Calculated properties

Calculations on the formation of CH3O* and H* from CH3OH* on the Mo(110) slab with Cp preadsorbed at a surface density of 2.3 nm⁻² (1.75 nm² cell) with r²SCAN+rVV10//rev-vdW-DF2 (remark: not checked against measurements) yield a reaction energy (each species adsorbed separately) of -1.67 eV. With r²SCAN+rVV10//rev-vdW-DF2, we obtain for the reaction TiH(N(CH3)2)2Cl* → Ti(N(CH3)2)2Cl* + H* on Al-terminated γ-TiAl(110) (remark: this method puts whole depositions too far uphill; the slab's lower magnetic state isn't used) a reaction energy (each species adsorbed separately) of -0.12 eV. Calculations on the reaction [CH3O]* + Hf(NMe2)4 → NMe2* + [CH3O]Hf(NMe2)3 (Hf(NMe2)4 = tetrakis(dimethylamido)hafnium) at a full inhibitor layer of trimethoxy(propyl)silane (bound by Si(nPr)(OMe)3 → SiC5H13O2* + CH3O*; 1.7 per nm²), less one molecule per cell, on TiN(100) (clean surface) (1.78 nm² cell) with optB88-vdW//r²SCAN+rVV10 (remark: not checked against measurements; in the adsorbed product the ligand only bridges to the surface) yield a reaction energy (from the separated reactants to the adsorbed products) of -1.26 eV. With r²SCAN+rVV10//rev-vdW-DF2, we obtain for the surface reaction SiCl2_ad → SiCl_ad + Cl_ad on Si-precovered, Si-terminated C54-TiSi2(111) (17.6 Si_ad nm⁻²) (1.36 nm² cell) (remark: not checked against measurements; the surface itself rearranges; the layer rearranges into a lower form than its reference; an adsorbed state may be short-lived; the layer has a lower arrangement that the search missed; the search may have missed a lower arrangement of the layer) a reaction energy (each species adsorbed separately) of 0.12 eV. Calculations on the reaction Ga(C2H5)2* → GaH(C2H5)* + C2H4(g) (β-hydride elimination; the group's β H atom goes to the Ga atom that bore the alkyl) at the two atoms of one dimer (Si-Ga(C2H5)2 and Si-H) on otherwise H-covered Si(001)-2×1 (2.36 nm² cell) with r²SCAN+rVV10 (remark: not checked against measurements) yield a reaction energy (to the separated products) of 1.48 eV. With HSE06-D3(BJ)//r²SCAN+rVV10, we obtain for the reaction As (adatom) + Si (top layer) → As (top layer) + Si (adatom) (an adatom's exchange into the top layer) on unpassivated, adsorbate-free Si(001) surface, 2×1 (2.36 nm² cell) (remark: not checked against measurements; a bare dimer is flat rather than buckled in some state) a reaction energy of -0.26 eV. Calculations on the reaction BCl3(g) → BCl2* + Cl* (dissociative adsorption) at the two atoms of one dimer (bare Ge and bare Ge) on H-terminated Si(001)-(2×1) except at the reaction site (2.36 nm² cell) with rev-vdW-DF2//r²SCAN+rVV10 (remark: not checked against measurements) yield a reaction energy (from the separated reactants to the product) of -1.35 eV. With rev-vdW-DF2, we obtain for NHNH(ads) → 2 NH(ads) on Ru(0001) (remark: not checked against measurements) a reaction energy (each species adsorbed separately) of -2.25 eV. Calculations on the reaction CH3N(CH)CCHN(CH2)CH2(a) → CH3N(C)CCHN(CH2)CH2(a) + H(a) on δ-Ni2Si(100), Ni termination, b < a < c axis convention with r²SCAN+rVV10//rev-vdW-DF2 (remark: not checked against measurements) yield a reaction energy (each species adsorbed separately) of 0.46 eV. Calculations on the reaction Si-CH3 + HF → Si-F + CH4 of one molecule with one Si-CH3 bond in hydrogenated amorphous silicon carbide (a-SiC:H, 42 at.% H, Si40C44H60 cell) (at one 1.88 Å bond picked for a low transition state, with the attacked Si bonded to 2 C and 2 Si, and the leaving C to 3 H and 1 Si at angles of 108°, 109° and 114° to the bond) with r²SCAN+rVV10 (remark: this method missed its lab check on reaction energies; the glass is a bond-switching model) yield a reaction energy (from the free gas and the empty glass, with the by-product removed to the gas, negative if favourable) of -1.69 eV. With rev-vdW-DF2, we obtain for bond scission in adsorbed CHOH yielding COH* + H* on the Ni/Si termination of NiSi(010) (Miller indices for b < a < c) (remark: not checked against measurements) a reaction energy (each species adsorbed separately) of 0.31 eV. Calculations on the reaction B-O + NH3 → B-NH2 + H-O of one molecule with one B-O bond in borosilicate glass with four B to 15 Si (modelled as Si30B8O72) (at one 1.37 Å bond picked for a low product, with the attacked B bonded to 3 O, and the leaving O to 2 B at an angle of 130° to the bond) with r²SCAN on r²SCAN+rVV10 geometries (remark: the same calculation in r2SCAN+rVV10 missed its lab check on reaction energies; the glass is a bond-switching model) yield a reaction energy (from the free gas and the empty glass, negative if favourable) of -0.47 eV. With optB88-vdW//rev-vdW-DF2, we obtain for the MoSi2(10-11) surface reaction SiBr4* → SiBr3* + Br* (hexagonal crystal structure, Si-terminated slab) (remark: not checked against measurements; the surface itself rearranges) a reaction energy (each species adsorbed separately) of -1.04 eV. With ωB97M-V//r²SCAN+rVV10, we obtain for the reaction O-H* + Ru(tmm)(CO)3 → O-Ru(CO)3(tmm·H)* (Ru(tmm)(CO)3 = tricarbonyl(trimethylenemethane)ruthenium) at a full inhibitor layer of CF3COOH (bound by CF3COOH + OH* → C2O2F3* + H2O; 3.4 per nm²), less one molecule per cell, on non-crystalline SiO2 with 4.1 surface OH groups per square nanometer (1.45 nm² cell) (remark: not checked against measurements; one patch of a glass that a learned potential made; the slab has a lower form) a reaction energy (from the separated reactants to the adsorbed products) of -0.40 eV. Calculations on the reaction AlH(acac)* → Al(acac)* + H* on Cu(111) (acac: acetylacetonate) with r²SCAN+rVV10//rev-vdW-DF2 (remark: this method puts whole depositions too far uphill) yield a reaction energy (each species adsorbed separately) of -0.03 eV. Calculations on the reaction Co(CH3CH(CH3)NCHCNCH(CH3)CH3)(iPr-dad)* → Co(iPr-dad)* + CH3CH(CH3)NCHCNCH(CH3)CH3* on Si-terminated CoSi2(111) (iPr-dad: 1,4-diisopropyl-1,4-diazabutadiene) with rev-vdW-DF2 (remark: this method puts whole depositions too far uphill; close to its periodic image, so may depend on the cell's size) yield a reaction energy (each species adsorbed separately) of -0.86 eV.